Simulation summary

Q: What does CCSD(T)//ωB97X-D3(BJ) give for the gas-phase dissociative ionization e⁻ + RhH(chd) → Rh(chd)⁺ + H + 2 e⁻ (chd: 1,3-cyclohexadiene) (remark: not checked against measurements; some of this molecule's thresholds have a large triples correction)?
A: The thermochemical threshold energy at 0 K is 8.82 eV.

Q: What does r2SCAN-D4//ωB97X-D3(BJ) give for the gas-phase ion-pair formation e⁻ + LaCp2Br → LaCp2⁺ + Br⁻ + e⁻ (remark: not checked against measurements)?
A: The thermochemical threshold energy at 0 K is 6.10 eV.

Q: What does B2GP-PLYP-D3(BJ)//ωB97X-D3(BJ) give for the gas-phase dissociative ionization e⁻ + Al(NMe2)2 → Al(NMe2) + NMe2⁺ (rearranged) + 2 e⁻ (remark: not checked against measurements)?
A: The thermochemical threshold energy at 0 K is 7.74 eV.

Task: estimate the r2SCAN-D4//ωB97X-D3(BJ) result for the gas-phase ion-pair formation e⁻ + Co(CO)2(NO)(PMe3) → Co(CO)2(PMe3)⁺ + NO⁻ + e⁻ (remark: not checked against measurements).
Answer: thermochemical threshold energy at 0 K 9.03 eV

Task: estimate the CCSD(T)//ωB97X-D3(BJ) result for the gas-phase dissociative ionization e⁻ + GeH3(NEt2) → GeH3⁺ + NEt2 + 2 e⁻ (remark: not checked against measurements).
Answer: thermochemical threshold energy at 0 K 11.01 eV

Q: What does CCSD(T)//ωB97X-D3(BJ) give for the reaction TiCl$_{3}$(OAc)(g) + e⁻ → TiCl$_{2}$(OAc)⁺(g) + Cl(g) + 2e⁻ (remark: not checked against measurements; some of this molecule's thresholds have a large triples correction)?
A: The thermochemical threshold energy at 0 K is 11.22 eV.

Task: estimate the ωB97M-V//ωB97X-D3(BJ) result for the process WF$_{5}$(NiPr$_{2}$)(g) + e⁻ → WF$_{5}$(g) + NiPr$_{2}$⁺(g, rearranged) + 2e⁻ (remark: not checked against measurements).
Answer: thermochemical threshold energy at 0 K 7.50 eV

Task: estimate the PBE0-D3(BJ)//ωB97X-D3(BJ) result for the gas-phase dissociative ionization e⁻ + Hf(NMe2)3(O2CH) → Hf(NMe2)2(O2CH) + NMe2⁺ (rearranged) + 2 e⁻ (remark: not checked against measurements).
Answer: thermochemical threshold energy at 0 K 9.94 eV

Q: What does B2GP-PLYP-D3(BJ)//ωB97X-D3(BJ) give for the gas-phase dissociative electron attachment e⁻ + ScEt2(OH) → ScEt(OH) + C2H5⁻ (remark: not checked against measurements)?
A: The thermochemical threshold energy at 0 K is 3.12 eV.

Q: What does B2GP-PLYP-D3(BJ)//ωB97X-D3(BJ) give for the gas-phase dissociative ionization e⁻ + PtF(acac) → PtF⁺ + acac + 2 e⁻ (acac: acetylacetonato) (remark: not checked against measurements; includes a large, rough spin-orbit shift; a ground state's spin is unsure)?
A: The thermochemical threshold energy at 0 K is 13.89 eV.

Q: What does CCSD(T)//ωB97X-D3(BJ) give for the gas-phase dissociative electron attachment e⁻ + PdCp(NH2) → Pd(NH2) + Cp⁻ (remark: not checked against measurements; some of this molecule's thresholds have a large triples correction)?
A: The thermochemical threshold energy at 0 K is 0.80 eV.

Q: What does ωB97M-V//ωB97X-D3(BJ) give for the gas-phase dissociative electron attachment e⁻ + VCl3(NEt2) → VCl3 + NEt2⁻ (remark: not checked against measurements)?
A: The thermochemical threshold energy at 0 K is 1.90 eV.

Q: What does CCSD(T)//ωB97X-D3(BJ) give for the reaction Ge(GeH$_{3}$)Cl$_{3}$(g) + e⁻ → GeCl$_{3}$⁺(g) + GeH$_{3}$(g) + 2e⁻ (remark: not checked against measurements)?
A: The thermochemical threshold energy at 0 K is 11.39 eV.

Task: estimate the PBE0-D3(BJ)//ωB97X-D3(BJ) result for the gas-phase dissociative ionization e⁻ + BH(tBu)2 → BH(tBu) + tBu⁺ + 2 e⁻ (remark: not checked against measurements).
Answer: thermochemical threshold energy at 0 K 10.50 eV

Q: What does r2SCAN-D4//ωB97X-D3(BJ) give for the gas-phase dissociative ionization e⁻ + Co(CO)2(NO)(PMe3) → Co(CO)2(PMe3)⁺ + NO + 2 e⁻ (remark: not checked against measurements)?
A: The thermochemical threshold energy at 0 K is 9.33 eV.

Task: estimate the CCSD(T)//ωB97X-D3(BJ) result for dissociative electron capture by gaseous Fe(O$_{2}$CH)$_{2}$ to form the Fe(O$_{2}$CH)⁻ anion and neutral O$_{2}$CH (remark: not checked against measurements).
Answer: thermochemical threshold energy at 0 K 4.17 eV